Computed values

crystal & system & method & remark & result \\
\hline
bare, unpassivated (101) surface of the anatase polymorph of TiO2 & C atom (bonded to 2 O and C) of intact adsorbed EtCOOH, adsorption density 0.86 nm⁻² & r2SCAN+rVV10 & - & shortest bond length C-O 1.24 Å; longest bond length C-O 1.30 Å; bond length C-C 1.50 Å; height above the adsorbate-free surface's top heavy atom 2.0 Å \\
clean diamond(100) in the symmetric-dimer (2×1) structure & C atom (bonded to 2 O and C, and to C of the surface) of intact adsorbed acetic acid, adsorption density 0.99 nm⁻² & r2SCAN+rVV10 & a lower magnetic state wasn't used; at best metastable, as a reacted form is lower & shortest bond length C-O 1.38 Å; longest bond length C-O 1.49 Å; bond length C-C 1.51 Å; bond length C-C (to the surface) 1.59 Å; height above the adsorbate-free surface's top heavy atom 1.7 Å \\